Computed values

Compound, Symmetry, Case, Theory, Remark, Result
unsupported 5-cation-layer ZrO2 (111) slab cleaved from the monoclinic P21/c phase, -, H2O coverage of 2 per 49 Å² on each side, r2SCAN+rVV10, this method missed its lab check, "surface energy (mean of both faces, relative to the crystal and free H2O at 0 K) 0.5 J m⁻²; energy of adsorption on the initially bare film, per H2O (negative when energetically favoured) -1.686 eV"
a free-standing (100) film of 6 cation layers cut from polar orthorhombic (Pca21) Hf0.5Zr0.5O2, -, "polar axis c, Hf and Zr in alternate planes, at -3% biaxial strain, bare", r2SCAN+rVV10, not checked against measurements, "surface energy (mean of both faces, relative to the equally strained crystal) 2.0 J m⁻²; energy difference ΔE relative to the undeformed monoclinic (P21/c) bulk crystal 604.4 meV per cation; bulk energy difference ΔE (equally strained parent crystal minus unstrained monoclinic P21/c) 117.1 meV per cation; vacuum level offset ΔE_vac (positive polar face minus negative polar face) -0.18 eV"
"theta-Al2O3 (001) slab model (space group C2/m, 6 cation layers, no substrate)", -, "indexed on a 11.8 × 2.9 × 5.6 Å cell, 2×1 cell, with 1 × (3 O replaced by 2 N) on each face per 34 Å² cell", r2SCAN on r2SCAN+rVV10 geometries, not checked against measurements, "surface energy (mean of both faces, relative to the crystal and free NH3 and H2O at 0 K) 4.7 J m⁻²; energy relative to the bulk α (corundum, R-3c) phase and free NH3 and H2O at 0 K 886.9 meV per cation; energy of the crystal that it was cut from relative to the bulk α (corundum, R-3c) phase 54.6 meV per cation; reaction energy per 3 O replaced by 2 N in the bare film, consuming NH3 and releasing H2O (negative if favorable) 4.645 eV; absolute vacuum-level difference between the two surfaces 0.00 eV"
free-standing (100) film of 6 cation layers cut from body-centred tetragonal (P42/mnm) AlN, -, "orientation given in the axes of a 5.3 × 5.3 × 3.1 Å cell, both faces clean", r2SCAN on r2SCAN+rVV10 geometries, not checked against measurements, "surface energy (mean of both faces) 1.8 J m⁻²; E − E_bulk(wurtzite, P63mc) 362.6 meV per cation; energy of the crystal that it was cut from relative to the bulk wurtzite (P63mc) phase 63.7 meV per cation; absolute vacuum-level difference between the two surfaces 0.00 eV"
(110)-cut slab of B1-GaN (Fm-3m) with 12 cationic layers and vacuum on both sides, -, before adsorption, one-shot HSE06 on r2SCAN+rVV10 orbitals and geometries, not checked against measurements; it may have no barrier to the lower form; only metastable, "surface energy (mean of both faces) 1.3 J m⁻²; E − E_bulk(wurtzite, P63mc) 1138.0 meV per cation"
freestanding (101)-oriented tetragonal HfO2 (P42/nmc) thin film with a thickness of 2 cation layers, -, "orientation given in the axes of a 3.6 × 3.6 × 5.2 Å cell, both faces clean", one-shot HSE06 on r2SCAN+rVV10 orbitals and geometries, not checked against measurements, surface energy (mean of both faces) 1.1 J m⁻²; energy measured from that of the bulk P21/c monoclinic structure 950.9 meV per cation; E_rel of the parent crystal (reference: bulk monoclinic P21/c) 155.5 meV per cation
hexagonal palladium silicide (Pd2Si), P-62m, "(10-11) slab, outer planes as cut: Pd/Si/PdSi/Si at depths of 0.0/0.2/0.7/1.2 Å", r2SCAN+rVV10//rev-vdW-DF2, not checked against measurements, surface energy (at mid-range chemical potentials) 1.8 J m⁻²
"substrate-free ultrathin film of anatase-type TiO2 (parent space group I41/amd, (001) orientation, 10 cation layers)", -, before adsorption, one-shot HSE06 on r2SCAN+rVV10 orbitals and geometries, not checked against measurements, surface energy (mean of both faces) 1.1 J m⁻²
hexagonal WAl5, P6_322, "(10-11) slab, outer planes as cut: Al/W/Al/W at depths of 0.0/0.3/0.6/0.9 Å", r2SCAN+rVV10//rev-vdW-DF2, not checked against measurements, surface energy (at mid-range chemical potentials) 2.8 J m⁻²
orthorhombic scandium monosilicide (ScSi), Cmcm, "(0 2 1) slab, outer planes as cut: Si/Si/Sc/Sc at depths of 0.0/0.5/1.6/1.8 Å, axes: 4.0 × 9.9 × 3.7 Å", rev-vdW-DF2, not checked against measurements, surface energy (at mid-range chemical potentials) 2.2 J m⁻²; surface energy (Si-poor limit) 2.5 J m⁻²; surface energy (Si-rich limit) 1.8 J m⁻²
NiSi, Pnma, "(111) surface, outer planes as cut: Ni/Si/Si/Ni at depths of 0.0/0.1/0.2/0.3 Å, axes: 5.2 × 3.4 × 5.6 Å", RPBE//rev-vdW-DF2, not checked against measurements, surface energy 1.7 J m⁻²
tetragonal tantalum trialuminide (Al3Ta), I4/mmm, "(2 1 3) slab, outer planes as cut: Al/Ta/Al/Al at depths of 0.0/0.4/0.7/1.1 Å, axes: 3.8 × 3.8 × 8.6 Å", rev-vdW-DF2, not checked against measurements, surface energy (at mid-range chemical potentials) 2.2 J m⁻²; surface energy (Al-poor limit) 2.1 J m⁻²; surface energy (Al-rich limit) 2.2 J m⁻²
"isolated slab of 10 cation layers cleaved from bulk α-Ga2O3 (corundum, R-3c) along the (01-12) plane", -, "orientation given in the axes of a 5.0 × 5.0 × 13.4 Å cell, both faces clean", PBEsol on r2SCAN+rVV10 geometries, not checked against measurements, surface energy (mean of both faces) 1.4 J m⁻²; energy relative to the bulk β (C2/m) phase 255.9 meV per cation; energy of the crystal that it was cut from relative to the bulk β (C2/m) phase 24.7 meV per cation; absolute vacuum-level difference between the two surfaces 0.00 eV
orthorhombic zirconium disilicide (ZrSi2), Cmcm, "(1 3 1) slab, outer planes as cut: Si/Zr/Si2/ZrSi at depths of 0.0/0.1/0.2/0.4 Å, axes: 3.7 × 14.8 × 3.7 Å", r2SCAN+rVV10//rev-vdW-DF2, not checked against measurements, surface energy 1.8 J m⁻²
orthorhombic iridium monosilicide (IrSi), Pnma, "(1 1 1) slab, outer planes as cut: Si/Ir/Ir/Si at depths of 0.0/0.8/1.1/1.9 Å, axes: 5.6 × 3.3 × 6.3 Å", optB88-vdW//rev-vdW-DF2, not checked against measurements; the surface reconstructs far from this termination, surface energy 2.2 J m⁻²
"free-standing wz-ZnO(10-10) (bulk space group P6_3mc, thickness of 6 cation layers)", -, "2×1 cell, with 1 × (O replaced by 2 Cl) on each face per 34 Å² cell", r2SCAN on r2SCAN+rVV10 geometries, not checked against measurements, "surface energy (mean of both faces, relative to the crystal and free HCl and H2O at 0 K) 0.1 J m⁻²; energy relative to the bulk wurtzite (P63mc) phase and free HCl and H2O at 0 K 9.3 meV per cation; total-energy change per oxygen atom of the bare film replaced by 2 Cl, with uptake of HCl and release of H2O (exothermic if negative) -2.231 eV; absolute vacuum-level difference between the two surfaces 0.01 eV"
a free-standing (100) film of 8 cation layers cut from rock salt (Fm-3m) MgO, -, "2×2 cell, with 1 × (O replaced by 2 F) on each face per 35 Å² cell", one-shot HSE06 on r2SCAN+rVV10 orbitals and geometries, not checked against measurements, "surface energy (mean of both faces, relative to the crystal and free HF and H2O at 0 K) 0.4 J m⁻²; energy relative to the bulk rock salt (Fm-3m) phase and free HF and H2O at 0 K 60.6 meV per cation; total-energy change per oxygen atom of the bare film replaced by 2 F, with uptake of HF and release of H2O (exothermic if negative) -1.176 eV; IP − IP_bare (each from the bulk valence band edge and averaged over both faces) 1.57 eV"
orthorhombic Rh2Si, Pnma, "(1 0 1) slab, outer planes as cut: Rh/Rh/Rh/Si at depths of 0.0/0.2/0.4/0.7 Å, number 2 by rising energy of 2 such terminations, which differ deeper down, axes: 5.5 × 3.9 × 7.4 Å", rev-vdW-DF2, not checked against measurements, surface energy (at mid-range chemical potentials) 2.9 J m⁻²; surface energy (Si-poor limit) 2.7 J m⁻²; surface energy (Si-rich limit) 3.1 J m⁻²